Ta4Nb2Si2C7P (Cm), middle dopant pair by DFT-r2SCAN → density of electronic states g(E) within roughly 0.4 eV on either side of the Fermi level 0.334 states/eV per atom
RhCo3Ni2Al6 (Fmmm), Pd_Ni, 1 in every 4 substituted by r2SCAN+rVV10 (remark: doubtful) → density of electronic states g(E) within roughly 0.4 eV on either side of the Fermi level 0.272 states/eV per atom, electron spin polarization in an energy window around EF 24.54 %, total spin magnetic moment of the cell 5.042 μ_B, highest spin magnetic moment among all atomic sites 1.174 μ_B
In2GaP2As(100) surface (I-4m2), 8.2 Å thick layer by DFT-HSE06 → average nearest-neighbour interatomic distance 2.463 Å, z_max − z_min of the slab's atomic positions 6.805 Å, smallest interatomic separation 2.340 Å
C54-titanium disilicide, Lu_Ti, 1 in every 12 substituted by DFT-r2SCAN → unit-cell parameter a 4.813 Å, length of lattice vector b 8.280 Å, unit-cell parameter c 8.596 Å, mean distance between the dopant and its 10 nearest neighbours 2.763 Å, ΔV_atom/V_atom 2.255 %
Hf3Zr2S6Se4 (Cm) by r2SCAN+D3(BJ) → formation energy from the elements -1.76 eV/atom
Ti2In5 (P4/mbm), (100) surface, 5.0 Å film by DFT-r2SCAN → density of electronic states g(E) within roughly 0.2 eV on either side of the Fermi level 1.318 states/eV per atom
A15 Mo3Sn (Pm-3n), Mn_Sn, 1 in every 8 substituted by DFT-r2SCAN → unit-cell parameter a 5.077 Å, mean distance between the dopant and its 12 nearest neighbours 2.775 Å, ΔV_atom/V_atom -0.966 %
Ba2MoCrO6 (Fm-3m) by DFT-r2SCAN (remark: doubtful) → density of electronic states g(E) within roughly 0.4 eV on either side of the Fermi level 0.252 states/eV per atom, electron spin polarization in an energy window around EF -99.11 %, highest spin magnetic moment among all atomic sites 2.393 μ_B
SrGaNbO5 (C2/c) by DFT-HSE06 → formation energy from the elements -2.75 eV/atom
NiAs-type magnesium selenide(11-20) surface, 11.5 Å thick layer by HISS+SOC → CBM depth below vacuum 3.22 eV
PbSb2O6-type manganese antimonate(11-20) surface, 5.2 Å thick layer by HSE12s (remark: doubtful: the cell's symmetry or starting geometry may have kept it from a lower structure) → valence band maximum below the vacuum level 6.75 eV
InAl2GaP3As (Pm) by PET-OMat-S (machine-learned potential) → modulus of rigidity (Hill average) 40.04 GPa, Hill Young's modulus EH 101.0 GPa, energy of mixing ΔE_mix (reference states: InGa3P3As and InAl3P3As, both in space group Pm) -3.127 meV atom⁻¹, Poisson's ratio (Hill) 0.261, Vickers hardness (empirical model) 6.046 GPa, vL (polycrystal) 5.786 km s⁻¹